Simulation summary

HLE17 predicts that ReBaF6 (R-3) has a net spin moment of 0.38 μ_B/atom. M06-SX predicts that PtVS3Se (P3m1) (opposite spins on successive (10-10) layers) has a net spin moment of 0.03 μ_B/atom. r2SCAN gives VHf2S4Te2 (P3m1) a net spin moment of 0.14 μ_B/atom. SOGGA gives Mn2SbBi (R-3m) (at the lattice parameters of Sc2SbBi) a net spin moment of 2.00 μ_B/atom. HSE06 predicts that PtNi4Pd4 (I4/mmm) has a net spin moment of 0.61 μ_B/atom. PBEsol gives MnFe2Co4Pt2 (P3m1) (-1% biaxial strain in the (0001) plane) a net spin moment of 1.35 μ_B/atom. PBEsol+SOC predicts that URb2Br6 (Fm-3m) has a net spin moment of 0.18 μ_B/atom. HSE12 predicts that Ni2SrO6 (P-31m) (at the lattice parameters of SrPt2O6) has a net spin moment of 0.22 μ_B/atom. WC gives Co3GeSi (Cmcm) (-2.4% biaxial strain parallel to (001), zero out-of-plane strain) a net spin moment of 0.22 μ_B/atom. LDA predicts that Al2Rh4FeAg (P4/mmm) has a net spin moment of 0.55 μ_B/atom. r2SCAN+D3(BJ) predicts that TaFeTe3 (P2_1/m) (ferromagnetic order) has a net spin moment of 0.43 μ_B/atom. rMGGAC predicts that PtCo7 (Fm-3m) (+2% isotropic strain within the (001) plane) (remark: doubtful: the cells may be in different spin or electronic states, so their differences needn't come from the stated change) has a net spin moment of 1.73 μ_B/atom. PBEsol predicts that VMg2O3 (Immm) (under uniaxial strain of -1% in the [010] direction) has a net spin moment of 0.00 μ_B/atom. HSE06 gives MoCrN2 (Cm) (at the lattice parameters of CrNbN2) a net spin moment of 0.00 μ_B/atom. rVV10 gives Ta2Mo2S3Te5 (P3m1) a net spin moment of 0.07 μ_B/atom. SCAN+rVV10 gives Sr3RuFe2S9 (P-3m1) a net spin moment of 0.73 μ_B/atom. v2-sregTM gives VNi2AgS4 (P-42m) (+1% isotropic strain within the (001) plane) a net spin moment of 0.24 μ_B/atom. r2SCAN+rVV10 gives CrP2Se6 (R3) a net spin moment of 0.22 μ_B/atom. rev-vdW-DF2 gives V3S2Se4 (P3m1) a net spin moment of 0.26 μ_B/atom. r2SCAN gives VSnF5 (Immm) (opposite spins on successive (001) layers) a net spin moment of 0.00 μ_B/atom. HSE06 gives RhNiCsCl6 (P-31m) (sheared by +1.5% between the [11-20] and [1-100] axes) a net spin moment of 0.22 μ_B/atom. HSE06 gives Ni7Fe (P-6m2) a net spin moment of 1.05 μ_B/atom. AM05 gives Pt6MnLi5 (Immm) (ferromagnetic order) a net spin moment of 0.33 μ_B/atom. optB88-vdW predicts that VTaSi6C8 (Pm) has a net spin moment of 0.06 μ_B/atom.